DFT results

La,Ta-codoped polar orthorhombic ZrO<sub>2</sub> (Pca2₁) with 3.12% La and 3.12% Ta on the cation sites, at zero stress, one Zr<sub>30</sub>LaTaO<sub>64</sub> SQS realization, spatially uniform switching, roles of polar and spacer layers exchanged by r2SCAN meta-GGA (remark: the same calculation in r2SCAN+rVV10 missed its lab check; the saddle didn't fully converge; another path to the same state is lower; real films switch at far lower fields) => intrinsic coercive field for forward switching, from the steepest slope of the energy path 10.8 MV/cm, intrinsic coercive field from the maximum slope of the switching path, backward 11.1 MV/cm
a single Ir adatom on Cu(110) under 1.5% of biaxial tension by transition-state theory on RPBE with r²SCAN+rVV10's prefactor (remark: not checked against measurements; the adatom is metastable, as it's lower once it enters or rearranges the surface) => surface-diffusion hop rate per path, lowest-barrier direction, 25 °C 15000 s⁻¹, surface-diffusion hop rate per path, lowest-barrier direction, 100 °C 640000 s⁻¹, surface-diffusion hop rate per path, lowest-barrier direction, 250 °C 4.7e+07 s⁻¹, surface-diffusion hop rate per path, lowest-barrier direction, 400 °C 5.1e+08 s⁻¹
amorphous Si<sub>3</sub>N<sub>4</sub> surface with 4.3 NH<sub>2</sub> nm⁻² and 4.3 NH nm⁻², reaction Mo(CO)6 → Mo(CO)5* + CO at a full inhibitor layer of methanesulfonic acid (bound by MeSO3H + NH2* → CH3SO3* + NH3; 3.4 per nm²), less one molecule per cell,, cell footprint 1.16 nm² by optB88-vdW//r²SCAN+rVV10 (remark: not checked against measurements; its edge-sharing tetrahedra may be unusually reactive; one patch of a glass that a learned potential made; the slab has a lower form) => transition-state energy relative to the separated reactants 0.64 eV, energy barrier with respect to the adsorbed state 1.50 eV, transition-state energy difference between the inhibited and uninhibited surfaces (inhibited − uninhibited, each at its best site) 0.21 eV, adsorbed-product state energy with respect to the isolated reactants 0.19 eV, reaction energy from the separated reactants to the separated products 0.37 eV
m-hafnium oxide, Fe dopant on a Hf site, charge -2, spin 2, about C1 symmetry, nucleus: O with 2 Hf at 1.96 to 2.05 Å and 1 Fe at 2.09 Å, 2.09 Å from the atom with the most spin by PBEsol on HSE06 geometries => isotropic hyperfine interaction with the oxygen-17 nucleus -11.7 MHz, b(¹⁷O) in A∥ = a + 2b -2.17 MHz, C<sub>Q</sub>(¹⁷O) 0.51 MHz, net unpaired spin inside the atomic Voronoi polyhedron 0.058 electrons
bare W(110) slab, H2 adsorbed on a full inhibitor layer of bis(dimethylamino)dimethylsilane (bound by SiMe2(NMe2)2 → SiC4H12N* + C2H6N*; 1.3 per nm²), 1.48 nm² supercell, gas pressure 10 Pa by transition-state theory on optB88-vdW//r²SCAN+rVV10 (remark: r2SCAN+rVV10 missed its lab check on layers' densities and losses) => base-10 logarithm of the equilibrium fractional coverage of the intact adsorbate at 250 °C, without reactions -6.7
O vacancy in amorphous In–Ga–Zn–O with a cation ratio In:Ga:Zn of 2:3:1, N = 174 atoms, sample 7 by DD-PBE0 (remark: a learned potential made the glass; not checked against measurements) => defect level +2/0 below E<sub>C</sub> (positive = below the CBM), with each charge state at its minimum-energy site 0.13 eV
the reaction CHNH2* → CHNH* + H* on Si-terminated HfSi(210) (axes b < c < a) by harmonic transition-state theory on rev-vdW-DF2 (remark: this method missed its lab check on barriers) => log10(k<sub>f</sub>/s⁻¹) at 200 °C 0.5, log10(k<sub>f</sub>/s⁻¹) at 300 °C 2.7, log10(k<sub>f</sub>/s⁻¹) at 400 °C 4.3, 300 °C reverse rate constant per site at unit coverages, log10(k/s⁻¹) 3.5
the reaction HCOOH* → HCOO* + H* on Rh(111) precovered with 4.0 CH3C per nm², 1.01 nm² cell by r²SCAN+rVV10//rev-vdW-DF2 (remark: not checked against measurements; the slab's lower magnetic state isn't used) => ΔE<sub>rxn</sub> (species adsorbed separately) -0.80 eV
initially bare TiN(111), ending in Ti, after replacing 3.2 N per nm² by 3 Cl each, simulation cell with a 0.93 nm² cross-section parallel to the surface by r²SCAN+rVV10 (remark: r2SCAN+rVV10's magnetism here may be an artefact) => broken back-bond count per simulation cell 0.0
vapor-phase elimination of atomic O from CHF<sub>2</sub>O to give CHF<sub>2</sub>, parent molecule: difluoromethoxy radical by ωB97M-V//ωB97X-D3(BJ) (remark: not checked against measurements) => bond dissociation energy at 0 K 4.33 eV
O at the Σ = 5 (210)[001] symmetric tilt grain boundary in bcc Mo, interstitial solute, areal density 1.13 nm⁻² by r2SCAN meta-GGA => d<sub>min</sub>(O-Mo) 2.03 Å, Bader partial charge on the O solute -1.25 e, GB expansion along the plane normal, referenced to the clean GB 0.06 Å
Au<sub>2</sub>Be in I4/mmm, r2SCAN-optimized geometry by LAK => v<sub>F</sub> (Fermi-surface average) 13.3 ×10⁵ m/s
amorphous SiO2 with 4.1 OH per nm², C atom (bonded to 3 H and N; one of 2 alike) of intact adsorbed 1,3-dimethylimidazol-2-ylidene, coverage 0.69 per nm² by HSE06 ΔSCF on r²SCAN+rVV10 geometries (remark: its lab check passed, but had no case like this; one small patch, and a learned potential made the glass; the surface is metastable, as it has a lower form; at best metastable, as a reacted form is lower) => C 1s core-electron binding energy (CEBE) from the adsorbate-free substrate's vacuum level on a scale anchored to one measured line 292.27 eV
Si dangling bond (backed by two Si and one O) with added SH near the interface of HfO2 on Si(001), distance from interface 1 0.5 Å, within Si, upper (001) face adjoining HfO<sub>2</sub> by HSE06 hybrid DFT (remark: one site in one model; the site was built around H, so may be tight; a lower structure may be missing; the passivant also bonds to other atoms; not checked against measurements) => BE relative to a free SH radical (positive = bound), charge state 0 initial and final 2.91 eV, binding energy (positive if bound) relative to a free SH radical (Fermi level at the VBM of Si) 2.62 eV, binding energy (positive if bound) relative to a free SH radical (Fermi level at mid-gap of Si) 2.91 eV, binding energy (positive if bound) relative to a free SH radical (Fermi level at the CBM of Si) 2.81 eV
dangling bond of N3≡Ga• type near the GaN(1-100)/SiO<sub>2</sub> interface, 0.7 Å into the GaN from interface 2, Fermi level at the VBM of GaN, against H2 molecules by HISS (remark: one site in one model; not checked against measurements) => E^f (q = +1), H-passivated site as reference -2.18 eV, E^f (q = 0), H-passivated site as reference 1.16 eV, E^f (q = -1), H-passivated site as reference 5.50 eV
C14 Laves phase Na<sub>2</sub>Ba, r2SCAN-optimized geometry by r²SCAN + spin-orbit coupling (remark: a lower, magnetic state may exist) => ρλ along the a axis at constant λ 33.2 ×10⁻¹⁶ Ω m², ρλ along the c axis at constant λ 56.5 ×10⁻¹⁶ Ω m², ρ×λ figure of merit (constant mean free path, from the isotropic average of the conductivity tensor) 38.5 ×10⁻¹⁶ Ω m²